Simulation summary

Formula & Case & Method & Remark & Result \\
\hline
hydroxylated (-111) surface of monoclinic HfO2 with 2.3 terminal and 2.3 bridging OH groups per nm² & C atom (in C16H41HfN4; bonded to 3 H and C; one of 8 alike) of reacted Hf(NEt2)4 (turned into C16H41HfN4 (with H from the slab, on O)), coverage 0.57 per nm² & r2SCAN ΔSCF on r2SCAN+rVV10 geometries & not checked against measurements; other products may be lower & core-level C 1s binding-energy shift (relative to C bonded to 3 H and C in gaseous Hf(NEt2)4) -0.62 eV; initial-state part of the C 1s shift (relative to C bonded to 3 H and C in gaseous Hf(NEt2)4) 0.44 eV; final-state (screening) part of the C 1s shift (relative to C bonded to 3 H and C in gaseous Hf(NEt2)4) -1.06 eV \\
amorphous Al2O3 with 7.2 OH per nm² & C atom (in C12H31MoN4; bonded to 3 H and N; C-N 1.46 Å; one of 3 alike) of reacted Mo(NtBu)2(NMe2)2 (turned into C12H31MoN4 (with H from the slab, on O)), coverage 0.45 per nm² & r2SCAN ΔSCF on r2SCAN+rVV10 geometries & not checked against measurements; one small patch, and a learned potential made the glass; the surface is metastable, as it has a lower form; other products may be lower & ΔE_B(C 1s) vs. C bonded to 3 H and N in gas-phase Mo(NtBu)2(NMe2)2 -0.16 eV; initial-state part of the C 1s shift (relative to C bonded to 3 H and N in gaseous Mo(NtBu)2(NMe2)2) 0.65 eV; final-state (screening) part of the C 1s shift (relative to C bonded to 3 H and N in gaseous Mo(NtBu)2(NMe2)2) -0.81 eV \\
α-cristobalite SiO2(101) slab with single (Q3) silanols at a coverage of 4.9 nm⁻² & C atom (in C7H9O3Ru; bonded to H, 2 C and Ru; one of 2 alike) of the adsorbed product of the step O-Ru(EtCp)* + O3 → O-Ru(EtCpO3)* (earlier: Ru(EtCp)(dmpd) binds at O-H and loses dmpd as Hdmpd; dmpd = 2,4-dimethylpentadienyl), coverage 0.61 per nm² & HSE06 ΔSCF on r2SCAN+rVV10 geometries & not checked against measurements; the product may have lower forms & core-level C 1s binding-energy shift (relative to C bonded to H, 2 C and Ru in gaseous Ru(EtCp)(dmpd), C-C 1.43 Å, C-Ru 2.22 Å) 0.44 eV \\
4H-SiC(1-100)/SiO2 interface structure & C atom (bonded to 4 Si at 1.84 to 1.92 Å; 3.1 Å from the defect's centre; 1.9 Å into the 4H-SiC from the interface) at a C vacancy (charge +2; 3.7 Å into the 4H-SiC from the interface) in a stack & PBEsol ΔSCF on HSE06 geometries & atoms' shifts narrowly missed their lab check; one small model of the interface & C 1s CLS vs. the same atom with the defect absent 1.01 eV; C 1s chemical shift due to initial-state effects, relative to the same atom in the defect-free system 1.18 eV; final-state (screening) contribution to the C 1s binding energy shift relative to the same atom in the defect-free structure -0.17 eV \\